Calculated properties

HSE06 run on CoCuSn2 (P-6m2), (11-20) surface, 4.0 Å film finished: computed band-gap energy = 0.00 eV
LDA run on monoclinic Ga11SnP4As4Sb4 (Cm) finished: computed energy separation between the highest filled and lowest empty states = 0.000 eV
LDA run on Rh4Pt5, thin (110)-oriented layer, around 12 Å thick, {100} surface in the parent cubic setting, substitutional Ir on the outermost Pt sites finished: work function φ = 5.55 eV
r²SCAN run on trigonal HfTa3C2As2 (P3m1), Sn_As (next to 3 Hf and 3 Ta), site fraction 1/8 finished: substitutional energy = 2.11 eV
optPBE-vdW run on hexagonal Ni6Ge2Si (P-62m), (10-10) surface plane, film thickness 5.6 Å finished: work function φ = 4.97 eV
GW (G0W0@PBE) run on NaPbIrH6 (F-43m), (110) surface, 7.8 Å film finished: computed band-gap energy = 3.43 eV
HSE06 run on Zn2AlIn3Si2N8 (C2) finished: computed band-gap energy = 2.71 eV
r2SCAN+SOC run on cubic La2IrPd (Fm-3m), (110) surface plane, film thickness 10.1 Å (remark: doubtful) finished: density of states N(E) averaged over approximately E_F ± 0.2 eV = 0.577 states/eV per atom